Calculated properties

Q: What does r2SCAN+D4 give for ErCl$_2$ in No. 160 (remark: 4f moments left out)?
A: The max. atomic moment is 0.29 Bohr magnetons, the net magnetization is 0.00 T and the magnetic energy difference ΔE = E$_{other}$ − E$_{FM}$ (lowest-energy other order) is -4 meV per magnetic atom.

Q: What does r2SCAN give for La$_5$Co$_{21}$B$_3$ in No. 8?
A: The max. atomic moment is 1.88 Bohr magnetons, the net magnetization is 0.76 T and the unsigned degree of spin polarisation at E$_F$ is 53 %.

Q: What does r2SCAN give for GdY2Sc3O6(O2)3 in Cm (remark: the magnetic order is undecided)?
A: The max. atomic moment is 6.83 Bohr magnetons, the net magnetization is 0.38 T and the magnetic energy difference ΔE = E$_{other}$ − E$_{FM}$ (lowest-energy other order) is 0.0 meV per magnetic atom.

Task: estimate the r2SCAN result for ScHfCuAl3 in P-3m1.
Answer: max. atomic moment 0.32 Bohr magnetons, net magnetization 0.00 T, unsigned degree of spin polarisation at E$_F$ 0.00 % and magnetic energy difference ΔE = E$_{other}$ − E$_{FM}$ (lowest-energy other order) -16 meV per magnetic atom